crystal, space group, case, method, p-projected spin magnetization within the atom's PAW sphere [electrons]
quartz (silica), "P3_221, #154", "Mg_Si–B_Si, charge -2, spin 1/2, about C1 symmetry, nucleus: O with 1 B at 1.45 Å and 1 Si at 1.59 Å, 2.3 Å from the atom with the most spin", HSE06, 0.048